DFT results

LuLaP2 (#166); MACE-MPA-0 (machine-learned potential); atomic volume: 24.1 Å³/atom
Ti3SiC (#221); LDA; atomic volume: 13.4 Å³/atom
Sn6Pt2SrBa (#38); r2SCAN; cell length a: 6.933 angstrom; lattice constant b: 6.944 angstrom; unit-cell edge length c: 11.11 angstrom; crystal density: 8.245 g/cm3; average nearest-neighbor distance: 2.842 angstrom
Sn2Co4LuLa3 (#38), external pressure of 1.5 GPa; PBEsol; calculated band gap: 0.00 eV
GaPb2NaO4 (#121); PBEsol; direction-averaged hole mass m_h (harmonic mean): 0.988 m_e
Rh3TaB (#221); PBEsol; density of states within about 0.2 eV of the Fermi energy: 1.300 states/eV per atom; G_H: 47.49 GPa; modulus of elasticity (Hill average): 134.5 GPa; single-crystal elastic constant C11: 437.3 GPa; single-crystal elastic constant C12: 184.0 GPa; single-crystal elastic constant C44: 21.10 GPa
Ag3AsS4 (Pmn21); TASK; calculated band gap: 1.36 eV
Al4SnSiTe2 (I-4); PBEsol (remark: doubtful); effective mass of electrons: 0.34 m_e